At the r2SCAN level, Al₃Co₂Fe₇ (#12) shows a net moment of 1.6 μB per atom.
At the PBEsol level, Pd₃Pt₂CoMn₂ (#38) shows a net moment of 1.3 μB per atom.
At the LDA (VWN) level, Fe₅Ge (#123) shows a net moment of 1.9 μB per atom.
According to r2SCAN, MnRhCoAl (P42/mmc) has a net moment of 1.1 μB per atom.
According to LDA, FeSr₂O₄ (#139) (90° spin spiral) has a net moment of 0.0 μB per atom.
At the HSE06 level, Co₂AsO₆ (#162) shows a net moment of 0.1 μB per atom.
At the r2SCAN level, FeCo₅ (#65) shows a net moment of 2.0 μB per atom.
According to PBEsol, Co₄FeZr (#216) (-3.6% biaxial (001) strain at constant perpendicular cell length) has a net moment of 1.1 μB per atom.
At the optB88-vdW level, TiNbMn4 (F-43m) shows a net moment of 0.5 μB per atom.
According to PBEsol, ZnCo₄ (#87) (FM configuration) has a net moment of 1.2 μB per atom.
At the LDA level, B20 CrGe shows a net moment of 0.4 μB per atom.
At the r2SCAN level, MnBPb (#11) (FM configuration) shows a net moment of 1.2 μB per atom.
According to HSEsol, ferberite (FeWO4) (P2/c) has a net moment of 0.7 μB per atom.
According to rMS-RPBEl, IrMo₂O₆ (#164) (remark: not the ground state) has a net moment of 0.4 μB per atom.
At the SOGGA level, Cu₄Ti₃ (#139) shows a net moment of 0.0 μB per atom.
At the TASK level, Mn₂Mg₂S₃Se (#160) (remark: not the ground state) shows a net moment of 1.2 μB per atom.
At the PBEsol+SOC level, TaGd₆O₁₂ (#148) shows a net moment of 2.1 μB per atom.
At the GAM level, Co₅Ge₃ (#65) (+2.4% biaxial (010) strain at constant perpendicular cell length) shows a net moment of 0.3 μB per atom.
At the PBEsol level, Ni₅AuPt₄ (#123) shows a net moment of 0.4 μB per atom.
According to HISS, Cu₅AgNi₂ (#12) (+2% biaxial (010) strain at constant perpendicular cell length) has a net moment of 0.2 μB per atom.
At the HSE06 level, corundum-type V2O3 (R-3c) (+3% uniaxial strain along [11-20]) shows a net moment of 0.8 μB per atom.
At the r2SCAN level, Mn4ZnGaC2 (P-6m2) shows a net moment of 1.2 μB per atom.
According to PBEsol, WMnAs (P4/nmm) (remark: not the ground state) has a net moment of 0.9 μB per atom.
At the rev-vdW-DF2 level, AmOBr (#129) shows a net moment of 2.0 μB per atom.
According to r2SCAN, BiFePb₂O₆ (#225) (with the lattice vectors of Ba₂FeBiO₆) has a net moment of 0.3 μB per atom.
When MnGe (B20, P213) is measured, the saturation moment per atom is 0.95 μB (in a saturating field, 5 K, approximate; field-induced technical saturation above about 13 T, helimagnet, magnetization curves). At the PBEsol+SOC level, MnGe (#191) shows a net moment of 1.0 μB per atom.
According to optB88-vdW, MnGe₂SSe₂ (#44) has a net moment of 0.8 μB per atom.
At the MS-PBEl level, MnSr₃N₃ (#176) ((0001) plane strained biaxially by +1%) shows a net moment of 0.2 μB per atom.
At the PBEsol level, Al₆PtCo (#160) shows a net moment of 0.1 μB per atom.
According to LDA, AlFe (#221) (+1.6% biaxial (111) strain at constant perpendicular cell length) has a net moment of 0.3 μB per atom.
According to AM05, hexagonal InNi₃ has a net moment of 0.1 μB per atom.
At the HSE06 level, ZrFeOs2B2 (Cmmm) (spins 120° spiral) shows a net moment of 0.0 μB per atom.